hydroxylated wurtzite ZnO(0001), with 5.6 bridging OH per nm², C atom (in C7H19N2Sn; bonded to H, 2 C and Sn) of the adsorbed product of the step O-H* + Sn(iPr)(NMe2)3 → O-Sn(iPr)(NMe2)2* + HNMe2, coverage 0.92 per nm² / PBEsol ΔSCF on r2SCAN+rVV10 geometries (remark: not checked against measurements; the slab has an unscreened polarization field; the product may have lower forms) / core-level C 1s binding-energy shift (relative to C bonded to H, 2 C and Sn in gaseous Sn(iPr)(NMe2)3) -1.84 eV